Calculated properties

[ωB97X-D3(BJ)] intermediate of the gas-phase silylation Ir(acac)(cod) + SiH2Cl2 → Ir(SiHCl2)(cod) + Hacac, singlet, whose only reacting bonds are the old Ir-O and the new Ir-Si; Hacac: acetylacetone (enol), acac: acetylacetonate, cod: 1,5-cyclooctadiene: relative entropy at 298 K and 1 bar (vs. separated reactants) = -178.8 J/(mol K), Ir–H bond length (additional bond between the reactants) = 1.57 Å, Mayer bond order of the additional Ir–H bond between the two reactants = 0.85, overall charge on the first reactant's atoms by Hirshfeld (stockholder) partitioning = 0.21 e
[ωB97X-D3(BJ)] product complex for the gas-phase protonolysis reaction SiF4 + CH3C(O)OH → SiF3OC(CH3)(O) + HF, singlet state: relative entropy at 298 K and 1 bar (vs. separated reactants) = -134.3 J/(mol K), overall charge on the first reactant's atoms by Hirshfeld (stockholder) partitioning = -0.12 e
[ωB97X-D3(BJ)] the reactant complex of the gas-phase protolysis MoO2(acac)2 + CH3CH(CH3)OH → MoO2(CH3CH(CH3)O)(acac) + Hacac, singlet; Hacac: acetylacetone (enol), acac: acetylacetonate: relative entropy at 298 K and 1 bar (vs. separated reactants) = -175.7 J/(mol K), overall charge on the first reactant's atoms by Hirshfeld (stockholder) partitioning = 0.07 e
[ωB97X-D3(BJ)] the product complex of the gas-phase reaction Ru(C2H5)Cp(CO)2 + Si(OH)3(Si(OH)3) → Ru(Si(OH)3)(C2H5)(CO)2 + Si(OH)3(cyclo[CHCHCHCHCH]), singlet; second reactant: a molecular model of an oxygen vacancy, which is an Si-Si bond; surface modeled: silica: relative entropy at 298 K and 1 bar (vs. separated reactants) = -221.8 J/(mol K), Ru–O bond length (additional bond between the reactants) = 2.21 Å, Mayer bond order of the additional Ru–O bond between the two reactants = 0.28, overall charge on the first reactant's atoms by Hirshfeld (stockholder) partitioning = -0.04 e
[ωB97X-D3(BJ)] an intermediate of the gas-phase ligand exchange HfF4 + Ga(CH3)3 → Hf(CH3)F3 + Ga(CH3)2F, singlet, with both the old and the new bonds: relative entropy at 298 K and 1 bar (vs. separated reactants) = -164.7 J/(mol K), Hf–Ga bond length (additional bond between the reactants) = 2.78 Å, Mayer bond order of the additional Hf–Ga bond between the two reactants = 0.12, Hf–C bond length (additional bond between the reactants) = 2.72 Å, Mayer bond order of the additional Hf–C bond between the two reactants = 0.24, overall charge on the first reactant's atoms by Hirshfeld (stockholder) partitioning = -0.23 e
[ωB97X-D3(BJ)] product complex of the gas-phase protolysis InCp + HI → InI + CpH, singlet state: relative entropy at 298 K and 1 bar (vs. separated reactants) = -113.6 J/(mol K), overall charge on the first reactant's atoms by Hirshfeld (stockholder) partitioning = 0.27 e
[ωB97X-D3(BJ) (ωB97X-V for some structures)] reactant complex of the gas-phase ligand exchange Ni(acac)2 + SiH2I2 → Ni(acac)I + SiH2IOC(CH3)(CHC(CH3)(O)), triplet; acac: acetylacetonate (remark: a ground state's spin is unsure): relative entropy at 298 K and 1 bar (vs. separated reactants) = -173.6 J/(mol K)
[ωB97X-D3(BJ)] encounter complex of ZrF4 and (CH3)3CNH2 in the gas-phase protolysis yielding Zr((CH3)3CNH)F3 and HF, singlet state: relative entropy at 298 K and 1 bar (vs. separated reactants) = -155.4 J/(mol K), overall charge on the first reactant's atoms by Hirshfeld (stockholder) partitioning = -0.27 e
[ωB97X-D3(BJ)] reaction intermediate of W(CO)5 + PH3 → WH(PH2)(CO)5 (oxidative addition, gas phase), total spin 0, having both the existing and the new bonds: relative entropy at 298 K and 1 bar (vs. separated reactants) = -131.2 J/(mol K), overall charge on the first reactant's atoms by Hirshfeld (stockholder) partitioning = -0.08 e
[ωB97X-D3(BJ)] reactant complex of the gas-phase ligand exchange Cu(iPr-amd) + Al(N(CH3)2)3 → Cu(N(CH3)2) + Al(N(CH3)2)2(iPr-amd), singlet; iPr-amd: N,N'-diisopropylacetamidinate: relative entropy at 298 K and 1 bar (vs. separated reactants) = -190.3 J/(mol K), Cu–Al bond length (additional bond between the reactants) = 2.44 Å, Mayer bond order of the additional Cu–Al bond between the two reactants = 0.29, overall charge on the first reactant's atoms by Hirshfeld (stockholder) partitioning = 0.01 e
[ωB97X-D3(BJ)] reactant-side complex (gas-phase ligand exchange, TiH3F + AlH3 → TiH4 + AlH2F), singlet state: relative entropy at 298 K and 1 bar (vs. separated reactants) = -123.2 J/(mol K), Ti–Al bond length (additional bond between the reactants) = 2.75 Å, Mayer bond order of the additional Ti–Al bond between the two reactants = 0.43, H–Al bond length (additional bond between the reactants) = 1.71 Å, Mayer bond order of the additional H–Al bond between the two reactants = 0.47, overall charge on the first reactant's atoms by Hirshfeld (stockholder) partitioning = -0.02 e
[ωB97X-D3(BJ)] an intermediate of the gas-phase ligand exchange TaH3Cp2 + AlCl3 → TaH3CpCl + AlCpCl2, singlet, with both the old and the new bonds: relative entropy at 298 K and 1 bar (vs. separated reactants) = -164.0 J/(mol K), Ta–Al bond length (additional bond between the reactants) = 3.04 Å, Mayer bond order of the additional Ta–Al bond between the two reactants = 0.24, H–Al bond length (additional bond between the reactants) = 1.68 Å, Mayer bond order of the additional H–Al bond between the two reactants = 0.35, overall charge on the first reactant's atoms by Hirshfeld (stockholder) partitioning = 0.27 e
[ωB97X-D3(BJ)] intermediate of the gas-phase ligand exchange Ir(CH2CHCHCH2)Cp + AlCl3 → Ir(CH2CHCHCH2)Cl + AlCpCl2, total spin 0, having both the existing and the new bonds: relative entropy at 298 K and 1 bar (vs. separated reactants) = -168.0 J/(mol K), overall charge on the first reactant's atoms by Hirshfeld (stockholder) partitioning = 0.23 e
[ωB97X-D3(BJ)] product complex of the gas-phase ligand exchange Rh(acac)(cod) + AlCl3 → Rh(cod)Cl + Al(acac)Cl2, singlet; acac: acetylacetonate, cod: 1,5-cyclooctadiene: relative entropy at 298 K and 1 bar (vs. separated reactants) = -175.8 J/(mol K), Rh–Cl bond length (additional bond between the reactants) = 2.41 Å, Mayer bond order of the additional Rh–Cl bond between the two reactants = 0.50, overall charge on the first reactant's atoms by Hirshfeld (stockholder) partitioning = 0.22 e
[ωB97X-D3(BJ)] reactant complex of the gas-phase abstraction Ru(cymene)(tmm) + F → Ru(cyclo[C(C(CH3)2)CHCHC(CH3)CHCH])(tmm) + HF, doublet; cymene: p-cymene, tmm: trimethylenemethane: relative entropy at 298 K and 1 bar (vs. separated reactants) = -113.1 J/(mol K), Ru–F bond length (additional bond between the reactants) = 2.03 Å, Mayer bond order of the additional Ru–F bond between the two reactants = 0.53, overall charge on the first reactant's atoms by Hirshfeld (stockholder) partitioning = 0.40 e, spin density summed over the first reactant's atoms = 0.94
[ωB97X-D3(BJ)] intermediate of the gas-phase reaction CoCp2 + Si(OCH3)(OSiH3)3 → Co(CH3O)Cp + Si(OSiH3)3(cyclo[CHCHCHCHCH]), doublet, with both the old and the new bonds; second reactant: a molecular model of a methoxy group; surface modeled: silica: relative entropy at 298 K and 1 bar (vs. separated reactants) = -241.0 J/(mol K), overall charge on the first reactant's atoms by Hirshfeld (stockholder) partitioning = 0.32 e, spin density summed over the first reactant's atoms = 0.98
[ωB97X-D3(BJ)] reactant complex of the gas-phase protolysis ScCp3 + CH3OH → Sc(CH3O)Cp2 + CpH, singlet state: relative entropy at 298 K and 1 bar (vs. separated reactants) = -156.3 J/(mol K), overall charge on the first reactant's atoms by Hirshfeld (stockholder) partitioning = -0.13 e
[ωB97X-D3(BJ)] the reactant complex of the gas-phase protolysis Rh(NH2)2F4 + NH3 → Rh(NH2)3F3 + HF, quartet: relative entropy at 298 K and 1 bar (vs. separated reactants) = -127.7 J/(mol K), F–N bond length (additional bond between the reactants) = 2.18 Å, Mayer bond order of the additional F–N bond between the two reactants = 0.25, overall charge on the first reactant's atoms by Hirshfeld (stockholder) partitioning = -0.42 e, spin density summed over the first reactant's atoms = 2.18